{"compound": "a-In-Ga-O (cation ratio In:Ga = 1:1)", "system": "In atom (bonded to 5 O; 2.57 Å from the defect) at an O vacancy (charge 0; the missing O was bonded to 3 In; nearest metals In at 1.7 Å, In at 1.9 Å, In at 2.6 Å, Ga at 3.4 Å and Ga at 3.5 Å)", "method": "HSE06 on r2SCAN geometries", "remark": "such values missed their lab check, which had only other elements; a learned potential made the glass", "quadrupole coupling C_Q of ¹¹⁵In [MHz]": 261}
{"compound": "the gas-phase reaction TiF4(AsH3) → TiF4 + AsH3", "method": "PBE0-D3(BJ)", "remark": "not checked against measurements", "bond dissociation enthalpy at 298 K [kJ/mol]": 12.5, "reaction entropy at 298 K and 1 bar [J/(mol K)]": 117}
{"compound": "gaseous [AlMe2Cl]2", "system": "name: chlorodimethylaluminium dimer", "method": "CCSD(T)//ωB97X-D3(BJ)", "remark": "not checked against measurements", "adiabatic electron affinity (the anion is rearranged) [eV]": 0.58, "anion vertical detachment energy (the anion is rearranged) [eV]": 3.40}
{"compound": "H-terminated Si(111) with one H per top-layer Si atom", "system": "etch step (*Si)3SiH + NH3(g) → (*Si)2SiH(NH2) + *SiH (NH3 breaking the Si-Si back bond), 1.15 nm² cell", "method": "ωB97M-V//r2SCAN+rVV10", "remark": "r2SCAN+rVV10 missed its lab check on barriers", "activation barrier (from the adsorbed state) [eV]": 1.93, "transition-state energy (relative to the separated reactants) [eV]": 1.79, "reverse barrier [eV]": 1.27, "overall barrier (largest rise from any state to a later one) [eV]": 1.93}
{"compound": "chlorinated monoclinic HfO2(-111), with 2.3 terminal Cl and 6.9 bridging Cl per nm²", "system": "surface O atom (bonded to 3 Hf; 2.8 Å below the surface's top heavy atom; one of 9 alike)", "method": "r2SCAN+rVV10", "shortest bond length O-Hf [Å]": 2.06, "longest bond length O-Hf [Å]": 2.13}
{"compound": "CuAu-I ordered InGaAs2", "space_group": "No. 115", "system": "point defect Ga_As, net spin 0 μB at charge 0 and 1 μB at charge -1", "method": "DFT-r2SCAN", "remark": "one charge would lose its carrier to a band; this method missed its lab check", "transition level above valence band (0/-1) [eV]": 0.38, "transition level below conduction band (0/-1) [eV]": -0.08}
{"compound": "the gas-phase protolysis GeCl4 + HCOOH → GeCl3OCHO + HCl", "method": "PBE0-D3(BJ)//ωB97X-D3(BJ)", "remark": "the same calculation in ωB97M-V missed its lab check on activation energies", "activation enthalpy at 298 K (from separated reactants, singlet path) [kJ/mol]": 65.3}
{"compound": "reaction Mo((CH3)3CN)2(N(CH3)2)2* + O* → Mo(CH3C(CH2)(CH3)N)((CH3)3CN)(N(CH3)2)2* + OH* on Mo(110) precovered with 4.6 O per nm²", "system": "1.75 nm² cell", "method": "RPBE//rev-vdW-DF2", "remark": "the clean surface's cell may differ in width", "energy of the transition state less that on the clean surface, both relative to the gas [eV]": 1.73}
{"compound": "6-atom Pt cluster on the Ti(0001) surface", "system": "lowest form found, unreacted with the surface", "method": "DFT-PBEsol", "remark": "the same calculation in r2SCAN+rVV10 missed its lab check; a larger cell may hold a lower, longer shape; the program warned about an electronic state; the slab's magnetism may be an artefact", "energy per atom relative to the bulk metal [eV]": -1.43, "binding energy per atom against free atoms (positive if bound) [eV]": 7.84, "energy to split into adsorbed clusters of 4 and 2 atoms [eV]": -0.04, "energy to split into adsorbed clusters of 3 and 3 atoms [eV]": -0.08}
{"compound": "interstitial oxygen near the interface between amorphous HfO2 and the underlying amorphous In3GaZn2O8", "system": "5.8 Å into the amorphous In3GaZn2O8 from interface 2, bonded to 1 O at charge +2, bonded to 1 Ga + 2 In + 1 Zn at charge -2", "method": "DFT-HSE06", "remark": "one site in one model; a metastable level; the glass itself may hold the carrier; includes a wider rearrangement of the stack; the defect moves or rebonds away from this site; not converged with the cell's size; this method missed its lab check", "transition level above valence band of amorphous In3GaZn2O8 (+2/+1) [eV]": 1.56, "transition level below conduction band of amorphous In3GaZn2O8 (+2/+1) [eV]": 0.71, "transition level above valence band of amorphous HfO2 (+2/+1) [eV]": 1.75, "transition level below conduction band of amorphous HfO2 (+2/+1) [eV]": 3.81}
{"compound": "amorphous SiO2 with 4.1 OH/nm²", "system": "reaction O-[C4H12NSi]* + MoOF4 → O-MoOF3* + [C4H12NSi]F at a full inhibitor layer of bis(dimethylamino)dimethylsilane (bound by SiMe2(NMe2)2 + H* → SiC4H12N* + C2H7N; 2.1 per nm²), 1.45 nm² cell, gas at 10 Pa", "method": "transition-state theory on HSE06-D3(BJ)//r2SCAN+rVV10", "remark": "not checked against measurements; one patch of a glass that a learned potential made; the slab has a lower form; with estimated vibrations", "log10 of the rate constant of the reaction from the adsorbed state in s⁻¹ (400 °C)": -3.2}
{"compound": "elementary reaction TiCl4* → TiCl3* + Cl* on the Si-terminated (111) surface of C54-phase TiSi2 at a preadsorbed Ti coverage of 17.6 nm⁻²", "system": "1.36 nm² cell", "method": "rev-vdW-DF2", "remark": "the program warned about an electronic state", "Ti-Cl distance in the transition state (breaking bond) [Å]": 3.40, "magnitude of the transition state's imaginary frequency (rigid slab) [cm-1]": 76, "net Bader charge on the adsorbate in the transition state [e]": -2.20, "zero-point correction to the forward barrier [eV]": -0.01}